Computed values

a-SiO2/a-InGaZnO4 stack, added F atom (bonded to 1 Si at 1.61 Å; 0.4 Å into the amorphous InGaZnO4 from the interface) at an O vacancy with added H and F (charge +2; 0.3 Å into the amorphous InGaZnO4 from the interface) in a stack / HSE06 hybrid DFT (remark: one small model of the interface; includes a wider rearrangement of the stack) / IAO atomic charge of fluorine in the electronic ground state -0.51 e